Computed values

compound; space group; method; result
Bi1 Pd3 Te1; P2/m; DFT-r2SCAN; "nearest neighbours (Pd–Te) 2.72 Å; nearest neighbours (Pd–Bi) 2.74 Å"
FeNb2O6; P21/c; r2SCAN+U; "nearest neighbours (Nb–O) 1.79 Å; nearest neighbours (Fe–O) 2.03 Å"
Cr1 Fr2 H6 K1; Fm-3m; DFT-r2SCAN; "nearest neighbours (Cr–H) 1.77 Å; nearest neighbours (K–H) 2.76 Å; nearest neighbours (Fr–H) 3.24 Å"
CaAg4Zn2Al; R-3m; DFT-r2SCAN; "nearest neighbours (Ag–Al) 2.56 Å; nearest neighbours (Ag–Zn) 2.64 Å; nearest neighbours (Ca–Ag) 3.11 Å"
PaCu4Si3; P4/mmm; DFT-r2SCAN; "nearest neighbours (Si–Si) 2.30 Å; nearest neighbours (Cu–Si) 2.37 Å; nearest neighbours (Pa–Si) 3.04 Å"
Y2Ni3P; Fmmm; DFT-r2SCAN; "nearest neighbours (Ni–P) 2.21 Å; nearest neighbours (Y–Ni) 2.93 Å"
elpasolite Cs2NaTbF6; -; DFT-r2SCAN; "nearest neighbours (Tb–F) 2.19 Å; nearest neighbours (Na–F) 2.33 Å; nearest neighbours (Cs–F) 3.20 Å"
Ba1 Eu1 Te3 Zn1; Cmcm; r2SCAN+rVV10; "nearest neighbours (Zn–Te) 2.65 Å; nearest neighbours (Eu–Te) 3.18 Å; nearest neighbours (Ba–Te) 3.50 Å"
Al1 Pd6 Te1; P4/mmm; DFT-r2SCAN; "nearest neighbours (Pd–Al) 2.72 Å; nearest neighbours (Pd–Pd) 2.72 Å; nearest neighbours (Pd–Te) 2.80 Å"
Ca1 Mg1 Pt1; P-62m; DFT-r2SCAN; "nearest neighbours (Mg–Pt) 2.77 Å; nearest neighbours (Ca–Pt) 3.01 Å"
Ga6 La1 Pd1; P4/mmm; DFT-r2SCAN; "nearest neighbours (Ga–Ga) 2.42 Å; nearest neighbours (Pd–Ga) 2.57 Å; nearest neighbours (La–Ga) 3.34 Å"
SrNiZn3; Pm-3m; DFT-r2SCAN; "nearest neighbours (Ni–Zn) 2.31 Å; nearest neighbours (Sr–Zn) 3.27 Å"
La3Fe2Cr2CmO12; Pmm2; r2SCAN+U; "nearest neighbours (Cr–O) 1.94 Å; nearest neighbours (Fe–O) 1.97 Å; nearest neighbours (Cm–O) 2.47 Å; nearest neighbours (La–O) 2.49 Å"
CmSiO4; I41/amd; DFT-r2SCAN; "nearest neighbours (Si–O) 1.63 Å; nearest neighbours (Cm–O) 2.31 Å"
Mg1 Ni1 Si2; P2_1/m; DFT-r2SCAN; "nearest neighbours (Ni–Si) 2.25 Å; nearest neighbours (Mg–Ni) 2.76 Å"
Be1 Cd1 S2; Pmc2_1; DFT-r2SCAN; "nearest neighbours (Be–S) 2.10 Å; nearest neighbours (Cd–S) 2.52 Å"
Ti2RuPd; P4/mmm; DFT-r2SCAN; "nearest neighbours (Ti–Ru) 2.65 Å; nearest neighbours (Ti–Pd) 2.74 Å"
Mo6 Nb2 W3; C2/m; DFT-r2SCAN; "nearest neighbours (Mo–Mo) 2.70 Å; nearest neighbours (W–Mo) 2.72 Å; nearest neighbours (Nb–Nb) 2.76 Å; nearest neighbours (W–W) 2.76 Å"
F1 In1 O3 Ra2; P4/nmm; DFT-r2SCAN; "nearest neighbours (In–O) 2.11 Å; nearest neighbours (Ra–O) 2.71 Å; nearest neighbours (In–F) 2.73 Å"
CuAu2Zn; I-4m2; DFT-r2SCAN; "nearest neighbours (Au–Zn) 2.71 Å; nearest neighbours (Cu–Au) 2.71 Å"
Mo1 Nb2 Se2 Te4; R3m; r2SCAN+rVV10; "nearest neighbours (Mo–Se) 2.59 Å; nearest neighbours (Nb–Te) 2.78 Å"
Fe1 Mn3 N1; Pm-3m; DFT-r2SCAN; "nearest neighbours (Mn–N) 1.96 Å; nearest neighbours (Mn–Fe) 2.77 Å"
TiNb2Rh; P4mm; DFT-r2SCAN; "nearest neighbours (Ti–Rh) 2.75 Å; nearest neighbours (Nb–Rh) 2.77 Å; nearest neighbours (Ti–Nb) 2.78 Å"
Ac1 Rb4 Te8 U3; R-3m; r2SCAN+rVV10; "nearest neighbours (U–Te) 3.21 Å; nearest neighbours (Ac–Te) 3.31 Å; nearest neighbours (Rb–Te) 3.58 Å"